[r²SCAN+rVV10] Cu5Te2F in P21/c: ΔHf = -0.4 eV per atom
[DFT-r2SCAN] Ti6V9Al intermetallic in Pm-3m: atomic volume = 16 Å³/atom
[DFT-r2SCAN] NH4CuF3 in Pna21: atomic volume = 8 Å³/atom
[r²SCAN+rVV10] Fe4VSe5 in C2/m: atomic volume = 21 Å³/atom
[PBEsol+DMFT at 600 K with a fixed double counting] NaCl-type CoH, double counting: fixed, kelvin: 600: smaller of the magnetic-ion shares of the valence and conduction band edge states in DMFT, taken as 0 when no gap exists or a wide band sets it = 0.00 %
[r²SCAN+U] Fe4Si5O5(PO4)(P2O7)5 in P1, (1-10) face: surface formation energy = 0.8 J m-2
[r²SCAN+rVV10] magnesium molybdenum cobalt germanide MgMo3Co4Ge4 in I-42m, (103) face, no spin: surface formation energy = 2.8 J m-2
[DFT-r2SCAN] CrIr2Ag intermetallic in P4/mmm: maximum on-site magnetic moment = 2.85 μB, magnetisation μ0M = 0.17 T, modulus of the electron spin polarization P(EF) = 16 %, energy by which FM order is favored over the best competing order = -119 meV per magnetic atom
[DFT-r2SCAN] strontium calcium silver fluoride SrCaAgF5 in Cmcm: theoretical band gap = 2.1 eV
[DFT-r2SCAN] RhSb in Pnma: ΔHf = -0.5 eV per atom
[DFT-r2SCAN] gallium aluminum oxide Ga3AlO3 in P21/c: atomic volume = 14 Å³/atom
[DFT-r2SCAN] AlSi3C3N in P3m1, (11-20) face: surface formation energy = 2.8 J m-2